Crystal  Symmetry  Functional  Remark  Surface energy [J/m²]
Mg2FeOsO6(01-15)  R3, No. 146  r2SCAN+U  may be polar  1.54